DFT results

formula; space group; system; functional; remark; result
beta-silicon nitride; P6₃/m; Y at the Si position (YSi), total magnetic moment 2 μB for q = +1 and 1 μB for q = 0; DFT-r2SCAN; "it has rearranged away from the named sites; one charge would lose its carrier to a band; such values missed their lab check"; "accepting-mode phonon energy ħΩ for charge state +1, along the +1/0 configuration coordinate 45 meV; reorganisation energy λ for q = 0, starting at the q = +1 equilibrium geometry 0.67 eV; dimensionless Huang–Rhys coupling constant S for the defect relaxing in charge state 0 from its charge +1 geometry 10; accepting-mode phonon energy ħΩ for charge state 0, along the +1/0 configuration coordinate 54 meV; photoluminescence linewidth at 0 K for recombination of a conduction-band electron with the defect in charge state +1 0.56 eV"
metallic rhodium; Fm3̄m; Co_Rh at the ISF on the (111) plane; DFT-r2SCAN; this method probably overstates the magnetism; "Q_Bader(Co), site nearest the fault plane 0.49 e; d_min(Co–X) at the site nearest the fault plane, X = any neighboring atom 2.653 Å; Q_Bader(Co), far from the fault 0.49 e; shortest interatomic distance to Co at a site far from the fault 2.666 Å; ΔV_rel at a site remote from the fault plane -1.9 Å3"
deposition of Mo(s) from MoOCl₄(g) and 1/2 CH₃CH(CH₃)OH(g), releasing 3/2 CO(g) and 4 HCl(g); -; -; rev-vdW-DF2; this method missed its lab check, putting depositions too far uphill; "electronic energy of reaction 3.86 eV; Gibbs reaction energy at 200 °C, all gases at 1 bar each 0.71 eV; Gibbs reaction energy at 300 °C, all gases at 1 bar each 0.15 eV; Gibbs reaction energy at 400 °C, all gases at 1 bar each -0.41 eV"
rutile TiO2 with 4 Te for Ti in 8 formula units; -; one quasi-random cell, stress-free, space group P1; DFT-PBEsol; "not checked against measurements; functionals give different forms of the rutile cell"; "frequency of the lowest optical mode at Γ in the 24-atom cell without LO-TO splitting 63 1/cm; ω_max(Γ) (optical modes, 24-atom cell, no LO-TO splitting) 793 1/cm"
a free-standing (010) film of 6 cation layers cut from polar orthorhombic (Pca21) ZrO2; -; polar axis c, with 2 × (O replaced by NH) on each face per 27 Å² cell; r2SCAN+rVV10; not checked against measurements; "polar displacement in the middle of the film as a fraction of the bulk value, along the bulk displacement direction 118 %; mid-film cation–anion polar displacement (in-plane magnitude) 0.340 Å; magnitude of the out-of-plane cation off-centering relative to the anions at the slab center 0.000 Å"
Sc(MeCp)2 adsorbed on Al/Sc-terminated Al3Sc(111); -; -; optB88-vdW//rev-vdW-DF2; the same calculation in rev-vdW-DF2 missed its lab check; formation energy relative to Sc(s), CH₄(g) and H₂(g) 8.80 eV
regular Al-O bond near the a-Al₂O₃/a-InGaZn₄O₇ interface; -; 1.3 Å into the amorphous Al2O3 from interface 2, total charge 0, reaction: Al-O + H2 → Al-H + H-O; DFT-HSE06; "one path at one site in one model; not checked against measurements"; reaction energy (negative = exothermic) 1.90 eV
antipolar Pbca Hf₀.₅Zr₀.₅O₂ with a cation-site Y fraction of 6.25% and O-site vacancy fractions of 1.56% compensating plus 3.12% uncompensated; -; fully relaxed, single Hf₁₅Zr₁₅Y₂O₆₁ SQS; r2SCAN+rVV10; not checked against measurements; "smallest pseudocubic lattice constant 5.034 Å; intermediate pseudocubic lattice constant 5.070 Å; largest pseudocubic lattice parameter 5.251 Å"
polar Pca2₁ phase of HfO₂ with 12.5 cat.% La and 6.25 cat.% W; -; stress-free, one Hf₂₆La₄W₂O₆₄ SQS, monodomain, 1 = long axis, 3 = polarization direction with fluorite as the nonpolar reference; DFT-HSE06; not checked against measurements; "elastic tensor component C44 75 GPa; elastic tensor component C55 52 GPa; elastic tensor component C66 90 GPa"
Al₀.₇₅Sc₀.₂₅N, layered hexagonal, buckling suppressed by constraint, Ga dopant on 8.33% of cation sites; -; pinned to the wurtzite polymorph's (0001) surface mesh, biaxial in-plane strain of +1%, cation disorder from a single Al₃₂Sc₁₂Ga₄N₄₈ SQS; HSE06 on r2SCAN+rVV10 geometries; not checked against measurements; energy above the wurtzite film 241.1 meV per formula unit
H abstraction from adsorbed SiH₂OC(CF₃)(CHC(CF₃)(O)), giving SiHOC(CF₃)(CHC(CF₃)(O))* + H*, on Cu(111); -; -; optB88-vdW//rev-vdW-DF2; not checked against measurements; reaction energy with each species adsorbed separately 0.22 eV
hydroxylated α-cristobalite SiO₂(101) (single silanols, 4.9 OH/nm²); -; band of the Mo-O stretch of OH bonded to Mo (one mode per cell) at the reacting site after the step O-MoCl4* + H2O + H2O → O-MoCl3(OH)* + HCl + H2O (earlier: MoCl5 binds at O-H and loses Cl as HCl), cell area 1.6 nm²; rev-vdW-DF2; "not checked against measurements; the product may have lower forms"; IR band intensity per simulation cell (electric field along the surface normal) 10 km/mol
trigonal yttrium oxyfluoride; -; Zr at the Y position (ZrY); DFT-r2SCAN; "this charge state isn't settled; may be far off, from a poor partition"; "Bader charge on Zr for defect charge state q = -1 1.98 e; Bader charge on Zr for defect charge state q = -3 1.92 e"
H_i point defect near the interface of a-Al₂O₃ on a-In₃GaZn₂O₈; -; distance to interface 1 = 2.1 Å, in a-In₃GaZn₂O₈, CN(O) = 1 at q = +1, CN(In) = 1 and CN(Zn) = 1 at q = -1; DFT-HSE06; one site in one model; "spin-only total magnetic moment of the supercell, charge state +1 0.00 μB; d(H–O), shortest bond of the H atom, q = +1 0.972 Å; IAO partial charge on H (charge state +1) 0.40 e"
amorphous indium-gallium oxide (3:1 In:Ga); -; Ga atom (bonded to 4 O at 1.83 to 1.91 Å) (the lower in coupling of 2 such), no defects, quench #3; LAK on r2SCAN geometries; "such values missed their lab check; a learned potential made the glass; the sign means little, as η is near 1"; quadrupole interaction constant C_Q of the ⁷¹Ga nucleus -9.0 MHz
CdF₂(111) surface; -; reaction Cd* + F* + CH4(g) → Cd(CH3)* + HF(g) at a top Cd atom (originally bonded to 7 F), 1.50 nm² surface cell; HSE06-D3(BJ)//r2SCAN+rVV10; "not checked against measurements; a state may be metastable"; energy of reaction for ligand uptake 1.91 eV